First-principles data

| Compound | Space group | System | Functional | Remark | Bader charge of N (ground state) [e] | Change in the Bader charge of N (from the perfect crystal) [e] |
|---|---|---|---|---|---|---|
| wurtzite AlN | P63mc | Zn on Al's site next to a vacancy of N, charge -2, atom: N with 3 Al at 1.83 to 1.86 Å and 1 Zn at 2.08 Å, 2.1 Å from the defect | DFT (r2SCAN) | leaves out electrons in basins with no nucleus | -2.27 | 0.14 |